[r2SCAN meta-GGA] KMgBr₂Cl (P2₁/m): directionally averaged high-frequency permittivity = 2.80, mean static relative permittivity εs = 7.3, average polar phonon energy = 25 meV, average phonon energy = 17 meV
[r2SCAN meta-GGA] AgAlO₂ (silver aluminate) (P6₃/mmc): frequency of the most intense Raman mode = 712 cm⁻¹, percentage of the total Raman spectral area in the strongest line = 94, scattering efficiency of the strongest Raman line = 530 ×10⁻⁹ per cm per sr, combined scattering efficiency of all Raman-active modes = 560 ×10⁻⁹ per cm per sr, directionally averaged high-frequency permittivity = 5.31
[r²SCAN and r²SCAN+rVV10] CuAl₅Te₈ (C2) (remark: signs depend on the cell's orientation): lattice contribution to the linear electro-optic coefficient r12 = 0.27 pm/V, lattice contribution to the linear electro-optic coefficient r61 = 0.19 pm/V, lattice contribution to the linear electro-optic coefficient r32 = -0.26 pm/V, lattice contribution to the linear electro-optic coefficient r43 = -0.22 pm/V, lattice contribution to the linear electro-optic coefficient r22 = 0.08 pm/V, lattice contribution to the linear electro-optic coefficient r52 = 0.08 pm/V
[HSE06+SOC] BiRhO₃ (Pnma), conduction-band electrons: peak thermoelectric power factor per relaxation time at room temperature for a thermopower magnitude of 100 μV/K or more = 11 ×10¹⁰ W/(m K² s)
[GGA-PBEsol] EuNi₂Si₂ (I4/mmm): current-weighted electron mean free path at room temperature = 5.6 nm, magnitude of the current spin polarization = 0.0 %
[r²SCAN+rVV10] Ba₂Mg₂As₂O (P6₃/mmc), at 600 K: median phonon MFP for thermal transport = 15 nm, median speed of heat-carrying phonons = 2.0 km/s, κ-weighted median phonon relaxation time = 7.0 ps
[r²SCAN+U and HSE06] KUSi₂O₇ (P4/mbm): high-frequency dielectric constant = 2.85, ionic part of the relative permittivity = 6.34, refractive index = 1.69, n_max − n_min = 0.089, reflectance in the transparent region below the gap = 0.065, clamped-ion polarisability = 15.9 Å³ per formula unit
[HSE06 hybrid DFT] fibrous red P (P-1): high-frequency dielectric constant = 7.35, refractive index = 2.71, n_max − n_min = 0.667, reflectance in the transparent region below the gap = 0.213, clamped-ion polarisability = 3.60 Å³ per formula unit; vs experiment: P (black phosphorus, Cmce): size of the birefringence 0.245 (at 520 nm); P (white, I-43m): refractive index 2.144 (at 589 nm, 298 K)